Computed values

Within r2SCAN meta-GGA, the (10-10) CuTi6Te2 surface in P-62m, #189 (film thickness 6.1 Å) is found to have a density of states within about 0.2 eV of the Fermi level of 1.538 states/eV per atom.
Within MS-PBEl, the (10-11) Zr3O2 surface in R-3c, #167 (film thickness 6.9 Å) is found to have a density of states within about 0.2 eV of the Fermi level of 0.680 states/eV per atom.